Simulation summary

## SrLa4Y3Te8 (R-3m)
r2SCAN+rVV10 results
Te 5p orbital occupancy per atom: 4.5
Te 5p-band center vs. E_F (occupied states): -4.22 eV

## C36H20Fe4O12P2S2 (#2)
r2SCAN+rVV10 results
Fe 3d orbital occupancy per atom: 6.9
occupied Fe 3d band centre relative to the VBM: -1.83 eV
H 1s orbital occupancy per atom: 0.7
occupied H 1s band centre relative to the VBM: -5.62 eV
C 2p orbital occupancy per atom: 2.7
occupied C 2p band centre relative to the VBM: -4.84 eV

## Tl4OBr2 (#11)
r2SCAN+rVV10 results
Tl 6s orbital occupancy per atom: 1.7
occupied Tl 6s band centre relative to the VBM: -3.66 eV
Tl 6p orbital occupancy per atom: 0.8
occupied Tl 6p band centre relative to the VBM: -2.45 eV
O 2p orbital occupancy per atom: 4.9
occupied O 2p band centre relative to the VBM: -1.77 eV

## Cr4BaS7 (#14)
r2SCAN meta-GGA results
Ba 5p orbital occupancy per atom: 6.0
occupied Ba 5p band centre relative to the VBM: -12.92 eV
Cr 3d orbital occupancy per atom: 4.7
occupied Cr 3d band centre relative to the VBM: -2.21 eV
S 3p orbital occupancy per atom: 4.8
occupied S 3p band centre relative to the VBM: -2.91 eV

## Cs4H4Te2O10·10H2O (P-1)
r2SCAN meta-GGA results
Te 5p orbital occupancy per atom: 1.3
occupied Te 5p band centre relative to the VBM: -4.92 eV
O 2p orbital occupancy per atom: 5.0
occupied O 2p band centre relative to the VBM: -2.53 eV

## In6MgCa (#123)
r2SCAN meta-GGA results
In 5s orbital occupancy per atom: 1.3
In 5s-band center vs. E_F (occupied states): -5.01 eV
In 5p orbital occupancy per atom: 2.1
In 5p-band center vs. E_F (occupied states): -3.08 eV

## SnRh4Ca2Sb3 (#115)
r2SCAN meta-GGA results
Sb 5s orbital occupancy per atom: 1.6
Sb 5s-band center vs. E_F (occupied states): -10.29 eV
Sb 5p orbital occupancy per atom: 3.5
Sb 5p-band center vs. E_F (occupied states): -3.90 eV

## Sr2InGe (P21/m)
r2SCAN meta-GGA results
In 5s orbital occupancy per atom: 1.5
In 5s-band center vs. E_F (occupied states): -5.01 eV
In 5p orbital occupancy per atom: 2.8
In 5p-band center vs. E_F (occupied states): -1.31 eV
Ge 4s orbital occupancy per atom: 1.6
Ge 4s-band center vs. E_F (occupied states): -7.83 eV

## Al2NbHf3C2 (#156)
r2SCAN meta-GGA results
C 2p orbital occupancy per atom: 3.2
C 2p-band center vs. E_F (occupied states): -3.68 eV

## RhMg2 (#62)
r2SCAN meta-GGA results
Rh 4d orbital occupancy per atom: 9.0
Rh 4d-band center vs. E_F (occupied states): -1.94 eV

## C7H7Cl2NO2S (#2)
r2SCAN+rVV10 results
C 2p orbital occupancy per atom: 2.8
occupied C 2p band centre relative to the VBM: -5.12 eV
H 1s orbital occupancy per atom: 0.6
occupied H 1s band centre relative to the VBM: -6.19 eV
O 2p orbital occupancy per atom: 4.8
occupied O 2p band centre relative to the VBM: -3.79 eV

## HgZn(AsO4)(OH) (Pnma)
r2SCAN meta-GGA results
Hg 5d orbital occupancy per atom: 9.8
occupied Hg 5d band centre relative to the VBM: -4.81 eV
Zn 3d orbital occupancy per atom: 9.9
occupied Zn 3d band centre relative to the VBM: -3.87 eV
H 1s orbital occupancy per atom: 0.3
occupied H 1s band centre relative to the VBM: -6.63 eV

## Ni5Te (C2/m)
r2SCAN meta-GGA results
Ni 3d orbital occupancy per atom: 8.9
Ni 3d-band center vs. E_F (occupied states): -1.87 eV
Te 5s orbital occupancy per atom: 1.7
Te 5s-band center vs. E_F (occupied states): -13.73 eV
Te 5p orbital occupancy per atom: 4.1
Te 5p-band center vs. E_F (occupied states): -6.42 eV

## Sn2Ga3Fe5 (#63)
r2SCAN meta-GGA results
Sn 5s orbital occupancy per atom: 1.4
Sn 5s-band center vs. E_F (occupied states): -8.22 eV
Sn 5p orbital occupancy per atom: 2.9
Sn 5p-band center vs. E_F (occupied states): -3.86 eV

## ordered Zr0.5Ti2.5Mn2 (#123)
r2SCAN meta-GGA results
Zr 4d orbital occupancy per atom: 3.4
Zr 4d-band center vs. E_F (occupied states): -1.28 eV
Ti 3d orbital occupancy per atom: 2.9
Ti 3d-band center vs. E_F (occupied states): -1.67 eV
Mn 3d orbital occupancy per atom: 5.9
Mn 3d-band center vs. E_F (occupied states): -1.78 eV

## Sn2GeI6 (#162)
r2SCAN+rVV10 results
Sn 5s orbital occupancy per atom: 2.0
occupied Sn 5s band centre relative to the VBM: -5.40 eV
Sn 5p orbital occupancy per atom: 1.7
Ge 4s orbital occupancy per atom: 2.0
occupied Ge 4s band centre relative to the VBM: -6.77 eV
Ge 4p orbital occupancy per atom: 1.8

## Co3CeB2 (#191)
r2SCAN meta-GGA results
Ce 5d orbital occupancy per atom: 2.6
Ce 5d-band center vs. E_F (occupied states): -3.28 eV
Ce 4f orbital occupancy per atom: 1.1
Ce 4f-band center vs. E_F (occupied states): -1.16 eV
Co 3d orbital occupancy per atom: 7.8
Co 3d-band center vs. E_F (occupied states): -2.48 eV

## SnAuLu (#216)
r2SCAN meta-GGA results
Lu 5d orbital occupancy per atom: 2.2
occupied Lu 5d band centre relative to the VBM: -3.23 eV
Lu 4f orbital occupancy per atom: 14
occupied Lu 4f band centre relative to the VBM: -5.56 eV
Au 5d orbital occupancy per atom: 9.5
occupied Au 5d band centre relative to the VBM: -5.86 eV

## V2AlLaO8 (#164)
r2SCAN meta-GGA results
La 5d orbital occupancy per atom: 1.0
occupied La 5d band centre relative to the VBM: -2.80 eV
La 4f orbital occupancy per atom: 0.2
occupied La 4f band centre relative to the VBM: -1.68 eV
Al 3p orbital occupancy per atom: 0.6
occupied Al 3p band centre relative to the VBM: -4.30 eV

## C5H8NO8PSr2 (#2)
r2SCAN+rVV10 results
N 2p orbital occupancy per atom: 3.3
occupied N 2p band centre relative to the VBM: -3.71 eV
H 1s orbital occupancy per atom: 0.6
occupied H 1s band centre relative to the VBM: -5.53 eV

## Al8Cu4YSi (#139)
r2SCAN meta-GGA results
Y 4d orbital occupancy per atom: 2.3
Y 4d-band center vs. E_F (occupied states): -2.73 eV
Cu 3d orbital occupancy per atom: 9.7
Cu 3d-band center vs. E_F (occupied states): -4.37 eV
Al 3p orbital occupancy per atom: 2.3
Al 3p-band center vs. E_F (occupied states): -3.77 eV

## Sc4PbC2Bi (P-6m2)
r2SCAN meta-GGA results
Sc 3d orbital occupancy per atom: 1.7
Pb 6s orbital occupancy per atom: 1.6
Pb 6s-band center vs. E_F (occupied states): -8.60 eV
Pb 6p orbital occupancy per atom: 2.9
Pb 6p-band center vs. E_F (occupied states): -2.23 eV
C 2p orbital occupancy per atom: 3.5

## Ga5RhY (#123)
r2SCAN meta-GGA results
Y 4d orbital occupancy per atom: 2.5
Y 4d-band center vs. E_F (occupied states): -2.96 eV
Rh 4d orbital occupancy per atom: 8.4
Rh 4d-band center vs. E_F (occupied states): -3.24 eV
Ga 4s orbital occupancy per atom: 1.1
Ga 4s-band center vs. E_F (occupied states): -6.67 eV

## Hg2NaIO6 (#148)
r2SCAN meta-GGA results
Hg 5d orbital occupancy per atom: 9.9
occupied Hg 5d band centre relative to the VBM: -4.87 eV
I 5p orbital occupancy per atom: 1.4
occupied I 5p band centre relative to the VBM: -6.25 eV
O 2p orbital occupancy per atom: 5.0
occupied O 2p band centre relative to the VBM: -2.51 eV